DFT results

The (10-10) surface of wurtzite InSb in P63mc (8.0 Å film) was studied in PBE (remark: doubtful: it includes the strain energy of another functional's geometry), where its surface energy equals 0.32 J/m². Within SevenNet-0 (machine-learned potential), orthorhombic ordered In0.6Ga0.2Al0.2P (010) in Imm2 (8.1 Å film) is found to have a surface energy of 0.59 J/m². cubic nickel oxide (001) in Fm-3m (12.3 Å film) was studied in PBEsol (remark: doubtful), where its surface energy equals 0.56 J/m². Within PBE, cubic MoSi (001) in P213 (9.8 Å film) is found to have a surface energy of 2.19 J/m². Within EAM (force field), γ-MoNi3 (100) (4.2 Å film) is found to have a surface energy of 1.64 J/m². Within revTPSS, the (11-20) surface of ZrBeSi in P63/mmc (5.6 Å film) (remark: doubtful: it includes the strain energy of another functional's geometry) is found to have a surface energy of 2.53 J/m². orthorhombic gold(III) sulfide (010) in Fdd2 (7.2 Å film) was studied in PBE+D3 (remark: doubtful: it includes the strain energy of another functional's geometry), where its surface energy equals 0.73 J/m². monoclinic ordered Zr0.5Ti0.5NbN2 (010) in C2/m (7.8 Å film) was studied in PBE, where its surface energy equals 2.49 J/m². Within PBEsol, cubic hafnium silicate (110) in F-43m (8.7 Å film) is found to have a surface energy of 1.60 J/m². cubic CoTi (110) in Pm-3m (12.5 Å film) was studied in r2SCAN (remark: doubtful: it includes the strain energy of another functional's geometry), where its surface energy equals 1.78 J/m². tetragonal TiRuNiAl (110) in P4mm (6.4 Å film) was studied in r2SCAN (remark: doubtful: it includes the strain energy of another functional's geometry), where its surface energy equals 2.08 J/m². trigonal Zr2CN (10-10) in P-3m1 (8.4 Å film) was studied in PBE, where its surface energy equals 2.32 J/m². Within PET-OMat-S (machine-learned potential), cubic ordered Ba0.5Ca0.5 (110) in Pm-3m (13.1 Å film) is found to have a surface energy of 0.24 J/m². The (010) surface of SnGeO4 in Cmmm (13.1 Å film) was studied in SevenNet-l3i5 (machine-learned potential), where its surface energy equals 0.93 J/m². As measured, SiO2 (phase not stated) has a mean surface energy of 0.307 J/m² (silica). Within LDA, the (110) surface plane of orthorhombic tridymite (silica) in C2221 (4.4 Å film) (remark: doubtful: it includes the strain energy of another functional's geometry) is found to have a surface energy of 0.75 J/m². monoclinic YSc2In2N5 (100) in C2/m (4.7 Å film) was studied in SevenNet-l3i5+D3(BJ) (machine-learned potential), where its surface energy equals 2.25 J/m². Within SevenNet-0 (machine-learned potential), the (001) surface plane of tetragonal yttrium chromate(V) in I41/a (8.4 Å film) is found to have a surface energy of 0.47 J/m². rutile germanium dioxide (001) (7.2 Å film) was studied in PBE (remark: doubtful: it includes the strain energy of another functional's geometry), where its surface energy equals 1.95 J/m². anti-CdCl2-type cesium oxide (11-20) in R-3m (6.2 Å film) was studied in SCAN (remark: doubtful: it includes the strain energy of another functional's geometry), where its surface energy equals 0.26 J/m². tetragonal ordered Cd0.5Zn0.5Te (110) in I-42d (4.5 Å film) was studied in PBE+D3(BJ), where its surface energy equals 0.35 J/m². Within MACE-MPA-0 (machine-learned potential), cubic TlAs (110) in F-43m (6.7 Å film) is found to have a surface energy of 0.32 J/m². The (11-20) surface of In2PAs in R3m (4.3 Å film) was studied in PBEsol+D3(BJ) (remark: doubtful: it includes the strain energy of another functional's geometry), where its surface energy equals 0.69 J/m². Within MACE-MPA-0+D3(BJ) (machine-learned potential), anticotunnite sodium sulfide (001) (8.3 Å film) is found to have a surface energy of 0.68 J/m². Within RPBE, orthorhombic tantalum pentoxide (010) in Cmmm (6.5 Å film) (remark: doubtful: it includes the strain energy of another functional's geometry) is found to have a surface energy of 0.35 J/m². rutile tungsten dioxide (001) (4.1 Å film) was studied in PBEsol (remark: doubtful: it includes the strain energy of another functional's geometry), where its surface energy equals 2.01 J/m². Within PET-OMAD-S (machine-learned potential), the (001) surface of TiMoAl4 in C2/m (18.1 Å film) is found to have a surface energy of 1.76 J/m². Within PBE, hexagonal tungsten disilicide (0001) (8.9 Å film) is found to have a surface energy of 1.93 J/m². Within r2SCAN, orthorhombic nickel monoaluminide (001) in Pmmn (10.2 Å film) (remark: doubtful: it includes the strain energy of another functional's geometry) is found to have a surface energy of 1.36 J/m². Within PET-OMAD-S (machine-learned potential), CuPt-ordered GaP0.5As0.5 (11-20) (7.8 Å film) is found to have a surface energy of 0.73 J/m². The (100) surface of CoCuO4 in Cmmm (6.0 Å film) was studied in PBEsol, where its surface energy equals 0.93 J/m². Within PET-OMat-S+D3(BJ) (machine-learned potential), epsilon-iron monosilicide (001) in P213 (8.8 Å film) is found to have a surface energy of 3.03 J/m². Within optB88-vdW, the (100) surface of Ag3In in C2/m (5.0 Å film) (remark: doubtful: it includes the strain energy of another functional's geometry) is found to have a surface energy of 0.86 J/m².